Calculated properties

Formula	Space group	Method	Shear modulus [GPa]	Young's modulus (Y) [GPa]	experiment
TaW2	P-3m1, no. 164	r²SCAN	110	292	-
MgTe	P-3m1	r²SCAN+rVV10	9	24	-
CoIr3Be4	Im-3m, no. 229	r²SCAN	120	308	-
DyTiO3Cl	C2/m, no. 12	r²SCAN+rVV10	46	121	-
GaAl4As5	P21, no. 4	r²SCAN+rVV10	44	111	-
Gd8Ti4O19	P-1	r²SCAN	63	163	-
BiTa6O10(AsO4)5	P1	r²SCAN+rVV10	54	134	-
Ca2SnTe3	I4/mmm, no. 139	r²SCAN	25	63	-
LaY3Hf2Ta2N10	Pm, no. 6	r²SCAN	107	269	-
Ca3GeO5	P4/ncc, no. 130	r²SCAN+rVV10	34	79	-
Hf3NbC4	P63/mmc	GGA-PBEsol	194	468	-
SbP6	C2/m, no. 12	r²SCAN+rVV10	19	48	-
Ba2LaW2N6	I4/mmm, no. 139	r²SCAN	66	171	-
Cu6Zn7Al4Se8S8	P1, no. 1	r²SCAN	33	85	-
MnFe3Co4	Im-3m	r²SCAN	125	311	-
DyYF6	P321	r²SCAN	61	159	-
vanadium pentoxide	P3112, no. 151	r²SCAN	19	52	-
BaSr(CN2)2	P4/nbm, no. 125	r²SCAN	35	90	-
BeSiAs2	Pmc21, no. 26	r²SCAN+rVV10	63	152	-
β-indium monoselenide	P63/mmc, no. 194	r²SCAN	11	29	-
LuHf2Pt3Sn2Bi	Cmc21, no. 36	r²SCAN	44	116	-
NiCr3Ru4(BO3)8	R-3, no. 148	r²SCAN	106	272	-
Hg4CdTe5	I-4	r²SCAN+rVV10	13	36	Hg0.8Cd0.2Te (alloy, F-43m): Young's modulus 48.1 GPa (single crystal, (111) face, Bridgman-grown)
Nb2S3	P-31m, no. 162	GGA-PBEsol	43	106	-
NaTi3VO3	R3m, no. 160	r²SCAN+rVV10	105	256	-
Fe14Ru4IrGa4Te4	P4/mmm, no. 123	r²SCAN	47	122	-
Heusler Ni2NbSn	-	r²SCAN+rVV10	51	140	-
Ni13Ir3	Amm2, no. 38	r²SCAN	108	280	-
AgNb2Se4	Cmce, no. 64	r²SCAN	22	59	-
Co2Pt3	R-3m	r²SCAN	98	259	-
TlY3F10	Fm-3m	r²SCAN	45	117	-
Mg3Se2S	P63/mmc, no. 194	r²SCAN	40	101	-